GeSc2Te4 (R3m, rhombohedral) was studied in PET-MAD-S 1.6 (machine-learned potential) (remark: doubtful: it includes the strain energy of another functional's geometry), where its E_form equals -1.00 eV atom⁻¹. Ru2RhPt (P3m1) was studied in GGA-PBEsol, where its E_form equals 0.03 eV atom⁻¹. Ti3V2CN4 (R-3m, rhombohedral) was studied in GGA-PBE (remark: doubtful: it includes the strain energy of another functional's geometry), where its E_form equals -1.32 eV atom⁻¹. Within SCAN, Ti4MoN5 (R-3m, rhombohedral) (remark: doubtful: it includes the strain energy of another functional's geometry) is found to have an E_form of -1.64 eV atom⁻¹. Cd3STe2 (P-3m1, trigonal) was studied in GGA-PBEsol (remark: doubtful: it includes the strain energy of another functional's geometry), where its E_form equals -0.29 eV atom⁻¹. Sb4GaVS10 (Cm, monoclinic) was studied in PW91 (remark: doubtful: it includes the strain energy of another functional's geometry), where its E_form equals -0.34 eV atom⁻¹. Within DFT-LDA, Ni3Cu3Sn2 (Amm2) (remark: doubtful: it includes the strain energy of another functional's geometry) is found to have an E_form of -0.08 eV atom⁻¹. Zr2MoN3 (P-3m1, trigonal) was studied in PET-OMAD-S (machine-learned potential), where its E_form equals -1.41 eV atom⁻¹. HfZrTi2Se8 (Pmm2) was studied in GGA-PBE (remark: doubtful: it includes the strain energy of another functional's geometry), where its E_form equals -1.08 eV atom⁻¹. Within vdW-DF-cx, PbAlSiH (P3m1, trigonal) is found to have an E_form of 0.20 eV atom⁻¹. K4PtPdC4 (P-3m1, trigonal) was studied in WC (remark: doubtful: it includes the strain energy of another functional's geometry), where its E_form equals 0.00 eV atom⁻¹. Within PET-OMat-S (machine-learned potential), TiWCSi (R3m, rhombohedral) is found to have an E_form of -0.36 eV atom⁻¹.